Cu2RhSe4 (space group P2/m), neutral N interstitial, 28-atom cell | DFT (PBEsol) | density of states within about 0.4 eV of the Fermi level: 0.364 states/eV per atom